{"formula": "CuAl2-type AgIn₂", "xc": "r2SCAN+rVV10", "remark": "doubtful", "DOS within ~0.4 eV of EF [states/eV per atom]": 0.339}
{"formula": "Hf₂BN", "sg": "Cmcm, No. 63", "xc": "r2SCAN", "cell length a [Å]": 3.336, "b-axis lattice constant [Å]": 18.52, "c [Å]": 3.179}
{"formula": "CeTeCl", "case": "thin (001)-oriented layer, ≈8 Å thick, Te → O substitution at the outermost Te sites", "xc": "r2SCAN", "electron work function [eV]": 4.1}
{"formula": "ordered Mg₀.₁₂₅Zn₀.₈₇₅S₀.₈₇₅Te₀.₁₂₅", "sg": "P1, No. 1", "case": "neutral S vacancy (site 3 of 7), vs. pure elements, 32 atoms/cell", "xc": "PET-OMat-S (machine-learned potential)", "formation enthalpy [eV]": 3.3}
{"formula": "MgIr₄Zn₂Ga", "sg": "P4/mmm, No. 123", "case": "Si at the Ga position, sublattice concentration 1/4", "xc": "r2SCAN+SOC", "DOS within ~0.4 eV of EF [states/eV per atom]": 0.493}
{"formula": "Ga₄NAs₂Sb", "sg": "I4̄2m, No. 121", "case": "Ge at the N position, sublattice concentration 1/4", "xc": "r2SCAN", "cell length a [Å]": 5.554, "c [Å]": 11.07, "average nearest-neighbor distance at the 4-coordinate dopant site [Å]": 2.394, "relative change in volume per atom [%]": 4.563}
{"formula": "Ca2GeS4", "sg": "Fddd", "case": "(010) surface, 12.1 Å film", "xc": "HSE06", "mean nearest-neighbor separation [Å]": 2.378, "distance between the top and bottom atomic planes of the slab [Å]": 11.82, "minimum distance between any two atoms [Å]": 2.205}
{"formula": "CaScAu₄", "case": "thin (110)-oriented layer, ≈10 Å thick, Au → Cu substitution at the outermost Au sites", "xc": "HISS", "DOS within ~0.2 eV of EF [states/eV per atom]": 0.465}
{"formula": "(1 1 0) Co₂PtPd surface", "sg": "P4/mmm, No. 123", "case": "9.3-Å-thick slab", "xc": "PBEsol", "total magnetic moment per atom [Bohr magnetons per atom]": 1.2}
{"formula": "BeCdSn₂As₄", "sg": "I4̄2m, No. 121", "case": "neutral Sn vacancy, supercell of 32 atoms", "xc": "HSE06", "computed largest energy gap near the Fermi level [eV]": 0.274, "computed E_LUMO − E_HOMO [eV]": 0.000}
{"formula": "ordered NaAlS₀.₅Se₁.₅", "sg": "C2, No. 5", "xc": "r2SCANh", "computed largest energy gap near the Fermi level [eV]": 4.117, "computed E_LUMO − E_HOMO [eV]": 4.117}
{"formula": "Au₂Cu₃InSn₆", "sg": "R3̄, No. 148", "xc": "HSE12s", "computed band gap Eg [eV]": 0.0}
{"formula": "Nb2WReSe8", "sg": "Pmm2", "case": "Ta substituting for Re, 1 in 4", "xc": "r2SCAN+D3(BJ)", "remark": "doubtful", "DOS within ~0.4 eV of EF [states/eV per atom]": 0.301, "spin polarization P close to the Fermi level [%]": -28.82, "total spin magnetic moment of the cell [μ_B]": 6.633, "largest on-site spin moment [μ_B]": 0.509}
{"formula": "(1 1 1) Cu3Au-type Mn₃Sb surface", "case": "8.7-Å-thick slab", "xc": "LDA", "remark": "doubtful: it includes the strain energy of another functional's geometry", "surface formation energy [J/m^2]": 1.0}
{"formula": "(1 1 0) Zr₅Ru surface", "sg": "P4/mmm, No. 123", "case": "4.6-Å-thick slab", "xc": "HSE06", "DOS within ~0.2 eV of EF [states/eV per atom]": 0.887}
{"formula": "(101̄0) Cu₅Al surface", "sg": "P6̄2m, No. 189", "case": "3.8-Å-thick slab", "xc": "vdW-DF3-opt2", "DOS within ~0.2 eV of EF [states/eV per atom]": 0.336}